{"compound": "magnesium mercury zinc sulfide MgHg2Zn2S5", "space_group": "C222_1", "method": "r2SCAN", "electron band mass [m0]": 0.17}
{"compound": "Cu2CaSiTe4", "space_group": "I-42m", "method": "r2SCAN", "electron band mass [m0]": 0.57}
{"compound": "Li8SnPbO8", "space_group": "Amm2", "system": "on the lattice of Li8SnGeO8", "method": "LDA+U", "electron band mass [m0]": 0.55}
{"compound": "magnesium mercury zinc telluride MgHg2ZnTe4", "space_group": "Pmm2", "system": "uniaxially strained by -3% along [001]", "method": "r2SCAN", "electron band mass [m0]": 0.07}
{"compound": "CaMgS2", "space_group": "Pmmn", "method": "LDA", "electron band mass [m0]": 0.51}
{"compound": "vanadyl arsenate", "space_group": "P4/nmm", "method": "rev-vdW-DF2", "remark": "doubtful: two programs disagree under rev-vdW-DF2", "electron band mass [m0]": 1.73}
{"compound": "sodium copper selenide NaCuSe", "space_group": "P6_3/mmc", "method": "WC", "remark": "doubtful: the gap is so narrow that the bands may be inverted", "electron band mass [m0]": 0.05}
{"compound": "Mg4Zn3O7", "space_group": "R-3m", "system": "-1% biaxial strain in the (0001) plane", "method": "PBEsol", "electron band mass [m0]": 0.32}
{"compound": "BaSrP2F10", "space_group": "Imm2", "method": "r2SCAN", "electron band mass [m0]": 1.71}
{"compound": "Pb2I3Br", "space_group": "P-3m1", "system": "on the lattice of Ba2I3Br", "method": "LDA", "electron band mass [m0]": 0.44}
{"compound": "indium aluminum antimonide InAl5Sb6", "space_group": "Pm", "system": "(001) biaxial strain, ε = +0.5%", "method": "LDA", "remark": "doubtful: the result may have an error that comes from the set-up or the analysis", "electron band mass [m0]": 0.15}
{"compound": "carbon dioxide-III", "method": "r²SCAN+D3(BJ)", "electron band mass [m0]": 0.71}
{"compound": "Sr2Nb2O7", "space_group": "Cmc21", "method": "r2SCAN", "electron band mass [m0]": 1.07}
{"compound": "UH2O4", "space_group": "Cmce", "system": "+3% biaxial strain in the (100) plane, other dimensions held", "method": "r2SCAN", "electron band mass [m0]": 4.85}
{"compound": "C10H12N2Se4", "space_group": "P-1", "method": "HSE06+D3(BJ)", "electron band mass [m0]": 1.72}
{"compound": "perovskite potassium tantalate", "system": "(110) biaxial strain, ε = +1%", "measured": "KTaO3 (Pm-3m): electron mass 0.5 m_e (density-of-states, degenerate n-type, Schottky barrier tunnelling)", "method": "PBEsol", "electron band mass [m0]": 0.39}